First-principles data

Formula, Case, Method, Remark, Bader charge on Al at the site of attack [e], QTAIM charge of the leaving O atom [e]
amorphous phase of Al2O3, "reaction Al-O + NH3 → Al-NH2 + H-O of one molecule with one Al-O bond, before the molecule arrives at one representative 1.82 Å Al–O bond, attacked Al coordinated by 5 O, leaving O by 3 Al at 118° and 132° to that bond", r2SCAN+rVV10, a learned potential made the glass, 2.51, -1.66